- WSnO4 in P4/mmm, +2.4% biaxial strain in the (110) plane: DFT (PBE) a 3.591 angstrom, lattice parameter c 5.247 angstrom, ρ 9.002 g/cc, average distance from each atom to its closest neighbor 2.180 angstrom, min. O–1NN distance 2.158 angstrom, d_max from O to its first coordination shell 2.853 angstrom
- monoclinic selenium in C2/m, at 0.5 GPa: DFT (r2SCAN) a 6.904 angstrom, length of lattice vector b 3.804 angstrom, lattice parameter c 5.193 angstrom, ρ 5.774 g/cc, average distance from each atom to its closest neighbor 2.639 angstrom, min. Se–1NN distance 2.614 angstrom [measured: Se (P3121) at ambient pressure: density = 4.809 g/cm³ (299 K)]
- příbramite (copper antimony diselenide), -1.2% biaxial strain in the (010) plane: DFT (PBE) a 6.388 angstrom, length of lattice vector b 4.082 angstrom, lattice parameter c 14.84 angstrom, ρ 5.892 g/cc, average distance from each atom to its closest neighbor 2.470 angstrom, min. Se–1NN distance 2.405 angstrom
- tetragonal NiCo2Mn3 in P4/mmm, -1.6% biaxial strain in the (001) plane: DFT (PBE) a 2.837 angstrom, lattice parameter c 8.767 angstrom, ρ 8.033 g/cc, average distance from each atom to its closest neighbor 2.475 angstrom, min. Ni–1NN distance 2.508 angstrom, d_max from Ni to its first coordination shell 2.508 angstrom